| Formula | Symmetry | Case | Theory | Remark | Mean atomic volume [Å3/atom] |
|---|---|---|---|---|---|
| Ag5CdSn2 | Pmm2 | - | r²SCAN | - | 19.5 |
| SnSi6Ge7 | R3m | +2% uniaxial strain along [0001] | GGA-PBEsol | - | 22.5 |
| ordered WSe1.25S0.75 | Cm | -1.2% biaxial strain in the (100) plane | GFN1-xTB (tight binding) | - | 17.7 |
| Mg2ZnO3 | Immm | +2% biaxial strain in the (010) plane | PET-MAD-S 1.6 (machine-learned potential) | - | 9.7 |
| BiRuO3 | R3m | - | r²SCAN | - | 13.1 |
| Sr2ZrTiO6 | I4/m | - | MACE-MPA-0 (machine-learned potential) | - | 13.3 |
| ordered Hf0.5Zr0.5O2 | I4_1/a | +0.5% uniaxial strain along [001] | SevenNet-l3i5 (machine-learned potential) | - | 11.6 |
| BaPtBi | P-6m2 | at 2 GPa | MACE-MPA-0 (machine-learned potential) | - | 30.3 |
| Nb4VN5 | I4/mmm | - | r²SCAN | doubtful | 10.5 |
| Ga6AsN5 | P31m | +0.8% biaxial strain in the (0001) plane | SevenNet-0 (machine-learned potential) | - | 13.6 |
| ordered Ta1.5Nb0.5VN3 | P321 | -0.8% biaxial strain in the (0001) plane | GGA-PBEsol | - | 10.4 |
| EuGaAl3 | I-4m2 | - | SevenNet-l3i5 (machine-learned potential) | - | 21.5 |